DFT results

formula & system & theory & result & experiment \\
\hline
Cr2GeC MAX phase & - & r2SCAN0 & Cr spin moment 2.50 μB & - \\
pseudobrookite-type Ti2MgO5 & r²SCAN-relaxed geometry & HSE06 with spin-orbit coupling & theoretical direct band gap 4.54 eV & band gap = 3.6 eV (298 K) \\